DFT results

| compound | system | method | remark | result |
|---|---|---|---|---|
| slab model of the orthorhombic Pca21 Hf$_{0.5}$Zr$_{0.5}$O$_{2}$ (001) surface (free-standing, 6 cation layers) | polar axis c, Hf and Zr in alternate planes, with 3 H2O taken up on each face per 26 Å² cell, faces named by its polarization as cut | r2SCAN on r2SCAN+rVV10 geometries | not checked against measurements; the film left that phase as it relaxed, and what it became depends on the search | slab energy in excess of the bulk crystal and free H$_{2}$O at 0 K, divided by the total area of both surfaces -0.364 J m-2; formation energy relative to monoclinic P21/c bulk and gas-phase H$_{2}$O at 0 K -44.7 meV per cation |
| slab model of the orthorhombic Pca21 HfO$_{2}$ (001) surface (free-standing, 6 cation layers) | polar axis c, 1×2 cell, with 1 × (F⁻ added on the positive face and O replaced by F on the negative face) per 52 Å² cell | HSE06 on r2SCAN+rVV10 geometries | not checked against measurements; includes the effect of the field from its faces' net charge | slab excess energy over the bulk crystal and isolated HF and H$_{2}$O at 0 K, divided by the combined area of both faces 1.429 J m-2; relative energy (references: monoclinic P21/c bulk, free HF and free H$_{2}$O, 0 K) 461.9 meV per cation |
| slab model of the orthorhombic Pca21 ZrO$_{2}$ (100) surface (free-standing, 8 cation layers) | polar axis c, in-plane lattice relaxed, with areas as cut, bare | r2SCAN+rVV10 | not checked against measurements; the film left that phase as it relaxed, and what it became depends on the search | slab energy in excess of the bulk crystal divided by the total area of both surfaces 1.439 J m-2; ΔE vs. bulk monoclinic (P21/c) 323.8 meV per cation; abs(E$_{vac}$(top face) − E$_{vac}$(bottom face)) 0.00 eV |